{"compound": "cubic BAs", "space_group": "F-43m", "system": "Ni on B's site, charge -1, 2 unpaired electrons", "method": "DFT-HSE06", "remark": "from a small supercell, whose images affect the defect strongly; rough, as an atom is too loosely held to be harmonic", "force constant k of the Ni–As stretch (4 nearest As atoms) [eV/Å²]": 11.7}
{"compound": "thermal ALD of Ru on Ru(0001) from Ru(PhEt)(chd), then O3, then H2", "system": "doses: 10 Pa for 2 s then 100 Pa for 10 s then 100 Pa for 10 s, with 5 s purges, PhEt: ethylbenzene, chd: 1,3-cyclohexadiene", "method": "a mean-field microkinetic model on rev-vdW-DF2 (worse than guessing on published processes)", "remark": "this model missed its lab check; the model has no sink for the precursor's carbon, so any that stays limits growth; no growth of Ru, with solid RuO2 favoured; that may be false, as this functional puts deposition too far uphill", "net growth per cycle of ruthenium at a deposition temperature of 100 °C [atoms/nm²]": 0.00}